Crystal & Symmetry & System & Functional & Remark & Result \\
\hline
cubic calcium lead selenide CaPb$_{31}$Se$_{32}$ & Pm$\bar{3}$m, No. 221 & - & r2SCAN+rVV10 & - & mass per unit volume 8.06 g/cm^3; ΔE vs. competing phases 2 meV atom⁻¹; cohesive energy 3.59 eV/atom \\
LiIn(IO3)4 & P-1 & - & r2SCAN+rVV10 & - & mass per unit volume 5.13 g/cm^3; ΔE vs. competing phases -2 meV atom⁻¹; cohesive energy 3.23 eV/atom \\
cubic sodium thallium iodide Na$_{6}$TlI$_{8}$ & Fm$\bar{3}$m, No. 225 & neutral I monovacancy (V$_\text{I}$), I-rich growth conditions & r2SCAN+rVV10 & - & ΔE$_{f}$ 0.89 eV \\
Y2NiGe & P21/m & - & r2SCAN & - & mass per unit volume 5.90 g/cm^3; ΔE vs. competing phases 35 meV atom⁻¹; cohesive energy 4.92 eV/atom; electronic density of states at the Fermi level N(E$_{F}$) 0.26 per eV per atom \\
tetragonal Ga$_{2}$SiTe & I$\bar{4}$2d, No. 122 & - & HSE06+D3 & - & net magnetization 0.00 μB per atom \\
monoclinic tantalum vanadium silicide Ta$_{3}$V$_{7}$Si$_{6}$ (112) surface & Cm, No. 8 & - & r2SCAN & - & surface energy per unit area 2.63 J/m² \\
cubic VMn intermetallic & Pm$\bar{3}$m, No. 221 & (100) face & r2SCAN & - & surface energy per unit area 2.25 J/m² \\
Zn5TeSe4 & I-4m2 & (100) surface & band alignment in G0W0 (on r2SCAN's bands) & - & G₀W₀ ionisation potential (IP) 6.55 eV; depth of the G0W0 conduction band minimum below the vacuum level at the most stable surface 4.14 eV \\
triclinic silver tantalum molybdenum oxide Ag$_{16}$Ta$_{15}$MoO$_{48}$ (1$\bar{1}$0) surface & P1, No. 1 & - & r2SCAN & may be polar & surface energy per unit area 1.16 J/m² \\
defect chalcopyrite mercury gallium telluride & I$\bar{4}$, No. 82 & - & r2SCAN & - & volume per atom 32.7 A^3/atom \\
hexagonal CaNd$_{5}$In$_{3}$ intermetallic & P$\bar{6}$2m, No. 189 & (10$\bar{1}$0) face & RPBE & - & RPBE-calculated hydrogen adsorption energy ΔE_H* -0.96 eV; *OH adsorption energy ΔE from RPBE -2.47 eV; E$_{ads}$(H) − E$_{ads}$(OH) (RPBE) 1.51 eV \\
trigonal FeCo$_{6}$Al$_{5}$ intermetallic & P$\bar{3}$m1, No. 164 & - & r2SCAN, from the Fermi surface & - & mean intraband plasma frequency 2.99 eV \\
trigonal copper zinc tungsten nitride CuZn$_{18}$W$_{17}$N$_{36}$ (001) surface & P3m1, No. 156 & - & r2SCAN & - & surface energy per unit area 1.60 J/m² \\
cubic barium lead oxide (100) surface & Pm$\bar{3}$m, No. 221 & - & r2SCAN+rVV10 & - & surface energy per unit area 1.08 J/m² \\
orthorhombic lead magnesium cadmium oxide PbMgCdO$_{4}$ & Imma, No. 74 & - & r2SCAN & - & volume per atom 13.4 A^3/atom \\
Bi6NpO12 & R-3 & - & r2SCAN & - & elongation of the Wulff shape 2.25; flatness of the equilibrium crystal shape 1; Wulff area fraction of the main facet family 76 %; Wulff-averaged surface energy 0.34 J/m²; E$_{f}$ of a 5 nm nanoparticle -1.643 eV/atom; equilibrium crystal shape (ECS) sphericity Ψ 0.836 \\